When Hf2TiSiO8 (I-4m2) (strained +3.6% in shear between [110] and [001]) is calculated with LAK, the m_h* (harmonic average over directions) is 4.446 m₀, the elastic strain energy is 2.831 meV per atom and the τ is 2.074 GPa.
We ran r2SCAN on SnSi3C4 (P-43m) (-1.6% axial strain in the [111] direction) and found that its m_h* (harmonic average over directions) is 0.609 m₀, its elastic strain energy is 4.301 meV per atom and its uniaxial normal stress (compression negative) is -7.469 GPa.
When Pb2SSe (Amm2) is calculated with rev-vdW-DF2, the m_h* (harmonic average over directions) is 0.214 m₀.
When Ge2SiN4 (Pm) (+3% equibiaxial strain in (001), other strain components zero) is calculated with PBEsol (remark: doubtful), the m_h* (harmonic average over directions) is 1.338 m₀ and the elastic strain energy is 29.50 meV per atom.